{"formula": "EI fragmentation Sb(CF3)3 + e⁻ → [CF3]⁺ + Sb(CF3)2 + 2e⁻ (gas phase)", "xc": "PBE0-D3(BJ)//ωB97X-D3(BJ)", "remark": "not checked against measurements", "thermochemical threshold at 0 K [eV]": 11.28}
{"formula": "gas-phase dissociative ionization e⁻ + WCl5(OiPr) → WCl5⁺ + OiPr + 2 e⁻", "xc": "B2GP-PLYP-D3(BJ)//ωB97X-D3(BJ)", "remark": "not checked against measurements", "thermochemical threshold at 0 K [eV]": 11.70}
{"formula": "the gas-phase dissociative electron attachment e⁻ + MgH(NH2) → Mg(NH2)⁻ + H", "xc": "ωB97M-V//ωB97X-D3(BJ)", "remark": "not checked against measurements", "thermochemical threshold at 0 K [eV]": 2.02}
{"formula": "reaction RhF(NH2)(g) + e⁻ → RhF(g) + NH2⁻(g)", "xc": "ωB97M-V//ωB97X-D3(BJ)", "remark": "not checked against measurements; a ground state's spin is unsure", "thermochemical threshold at 0 K [eV]": 2.01}